Computed values

LAK on r2SCAN geometries gives an O atom (bonded to 2 Ga and 1 Zn; 3.94 Å from the defect) at an O vacancy (charge 0; the missing O was bonded to 3 In and 1 Zn; nearest metals In at 1.5 Å, In at 2.0 Å, In at 2.4 Å, Zn at 2.5 Å and Zn at 3.1 Å) in amorphous form of InGaZnO<sub>4</sub> (remark: such values missed their lab check; a learned potential made the glass) an electric quadrupole coupling constant C_Q of the O-17 nucleus of 3.44 MHz.